Formula  Symmetry  Case  Theory  Remark  Result
Rb2Sn2O3  R-3m  -  AM05  doubtful: the differences between the cells may be largely numerical noise or rounding  hole mass (harmonic mean over directions) 0.250 m_e
ordered In0.25Sc0.75N  Pmm2  under biaxial strain of +2% in the (001) plane  GGA-PBE  -  hole mass (harmonic mean over directions) 0.394 m_e; energy relative to the unstrained cell 6.593 meV/atom; mean in-plane stress, positive in tension 3.702 GPa
Pb2Sn3C5  C2  -  LAK  doubtful: the gap is so narrow that the bands may be inverted  hole mass (harmonic mean over directions) 0.058 m_e
GaB2N2As  Cm  +1.2% biaxial strain in the (001) plane  LDA  doubtful  hole mass (harmonic mean over directions) 0.310 m_e